{"formula": "zircon-type scandium vanadate", "xc": "r2SCAN", "magnetic moment per atom [μB/atom]": 0.00}
{"formula": "Ag2MgGeTe4", "sg": "I-4", "xc": "r2SCAN", "magnetic moment per atom [μB/atom]": 0.00}
{"formula": "Co3Si", "sg": "P63/mmc", "xc": "r2SCAN", "magnetic moment per atom [μB/atom]": 0.99}
{"formula": "CsGaSe3", "sg": "P21/c, #14", "xc": "r²SCAN+rVV10", "magnetic moment per atom [μB/atom]": 0.00}
{"formula": "Pt2SeS", "sg": "P-4m2, #115", "xc": "r²SCANh", "magnetic moment per atom [μB/atom]": 0.00}
{"formula": "Ac5Ir2O12", "sg": "C2/m, #12", "xc": "r2SCAN", "magnetic moment per atom [μB/atom]": 0.00}
{"formula": "K2Al2Te3S", "sg": "C2, #5", "xc": "r²SCAN+rVV10", "magnetic moment per atom [μB/atom]": 0.00}
{"formula": "double perovskite barium nickel tungstate", "xc": "r²SCAN+U", "magnetic moment per atom [μB/atom]": 0.00}
{"formula": "KLiTiF6", "sg": "P21/c, #14", "xc": "r2SCAN", "magnetic moment per atom [μB/atom]": 0.00}
{"formula": "Ru2Si", "sg": "Pnma", "xc": "optB86b-vdW", "magnetic moment per atom [μB/atom]": 0.00}
{"formula": "Sn2Sb2Te4S", "sg": "P-3m1", "xc": "HSE06", "magnetic moment per atom [μB/atom]": 0.00}
{"formula": "CdInAsS", "sg": "Pmn21, #31", "xc": "r2SCAN", "magnetic moment per atom [μB/atom]": 0.00}
{"formula": "Ge5Te6", "sg": "C2/m, #12", "xc": "r2SCAN", "magnetic moment per atom [μB/atom]": 0.00}
{"formula": "rock-salt BaO", "sg": "Fm-3m", "xc": "r²SCAN0", "magnetic moment per atom [μB/atom]": 0.00}
{"formula": "BiInTe", "sg": "Pnma, #62", "xc": "r²SCANh", "magnetic moment per atom [μB/atom]": 0.00}
{"formula": "Lu2SnO5", "sg": "Cmcm", "xc": "r²SCAN+rVV10", "magnetic moment per atom [μB/atom]": 0.00}
{"formula": "Sc3SbTe2", "sg": "Immm", "xc": "r²SCAN+rVV10", "magnetic moment per atom [μB/atom]": 0.00}
{"formula": "Pb2Sn2As3", "sg": "R-3m, #166", "xc": "rev-vdW-DF2", "magnetic moment per atom [μB/atom]": 0.00}
{"formula": "ReMn3As4", "sg": "Pm, #6", "xc": "r2SCAN", "magnetic moment per atom [μB/atom]": 1.25}
{"formula": "Li4Mn3V3W2O16", "sg": "Cm, #8", "xc": "r²SCAN+U", "remark": "the magnetic order is undecided", "magnetic moment per atom [μB/atom]": 0.00}
{"formula": "Ba5Si8O21", "sg": "C2/c, #15", "xc": "r²SCAN0", "magnetic moment per atom [μB/atom]": 0.00}
{"formula": "ilmenite-type zinc metagermanate", "sg": "R-3, #148", "xc": "r²SCAN+rVV10", "magnetic moment per atom [μB/atom]": 0.00}
{"formula": "Sm2Pd3Si5", "sg": "Ibam, #72", "xc": "r2SCAN", "remark": "4f moments left out", "magnetic moment per atom [μB/atom]": 0.00}
{"formula": "CsAu2In2", "sg": "C2/m", "xc": "r2SCAN", "magnetic moment per atom [μB/atom]": 0.00}